Simulation summary

Calculations on a Mn atom occupying a Nb lattice site in tetragonal RhNb in P4/mmm, No. 123 (1/16 substitution) with HSE yield a ΔE_sub of 1.93 eV.
With SevenNet-0 (machine-learned potential), we obtain for a Zr atom occupying a Nb lattice site in tetragonal NbSr2O4 in I4/mmm, No. 139 (1/5 substitution) a ΔE_sub of -1.98 eV.
Calculations on a B atom occupying a C lattice site (next to 1 Nb and 5 Ti) in monoclinic Nb2Ti3C4 in C2/m, No. 12 (1/12 substitution) with MACE-MPA-0 (machine-learned potential) yield a ΔE_sub of 0.98 eV.
Calculations on a vanadium atom occupying a Ta lattice site (site 1 of 2) in trigonal Ta2MnS4Se2 in P3m1, No. 156 (1/8 substitution) with rVV10 (remark: not the ground state) yield a ΔE_sub of 0.50 eV.
Calculations on a Cu atom occupying a Rh lattice site (next to 4 Rh, 8 Ti and 2 V) in monoclinic Rh5VTi6 in C2/m, No. 12 (1/15 substitution) with HSE yield a ΔE_sub of 1.81 eV.
Calculations on a Sn atom occupying an Al lattice site in cubic AlCe3C in Pm-3m, No. 221 (1/8 substitution) with HSE (remark: doubtful: it includes the strain energy of another functional's geometry) yield a ΔE_sub of -1.82 eV.
With HSE, we obtain for a Pd atom occupying a Co lattice site in tetragonal Co2CaBP in I4mm, No. 107 (1/10 substitution) a ΔE_sub of 0.06 eV.
With HSE, we obtain for Li substituting for Mg in Mg2Cu3Ge in P63/mmc (1 in 12) a ΔE_sub of 0.00 eV.
With PET-MAD-S 1.6 (machine-learned potential), we obtain for Sb substituting for Si in Co3Si2 in P-3m1 (1 in 12) a ΔE_sub of 2.86 eV.
Calculations on a Ta atom occupying a Mo lattice site in A15 Mo3Ge in Pm-3n, No. 223 (1/24 substitution) with GGA-PBEsol yield a ΔE_sub of -0.32 eV.
Calculations on C substituting for Sb in SbTeSe in C2/m (1 in 12) with r²SCAN yield a ΔE_sub of 3.74 eV.
Calculations on Se substituting for S (3-fold site) in SnGe4S2Te3 in Cm (1 in 6) with GGA-PBEsol yield a ΔE_sub of 0.03 eV.
Calculations on a Be atom occupying a Zn lattice site in hexagonal ZnTe in P6422, No. 181 (1/12 substitution) with r²SCAN+rVV10 yield a ΔE_sub of 0.45 eV.
Calculations on a Se atom occupying a Te lattice site in tetragonal ZrOTe in P4/nmm, No. 129 (1/8 substitution) with DFT-LDA (remark: doubtful: it includes the strain energy of another functional's geometry) yield a ΔE_sub of -0.71 eV.
Calculations on a Cu atom occupying a Ga lattice site (9-fold site) in monoclinic AlGa2Sr2 in C2/m, No. 12 (1/12 substitution) with r²SCAN yield a ΔE_sub of 0.96 eV.
Calculations on a Hf atom occupying an Y lattice site in trigonal Al3AuY3Ge2 in P31m, No. 157 (1/9 substitution) with r²SCAN yield a ΔE_sub of 1.25 eV.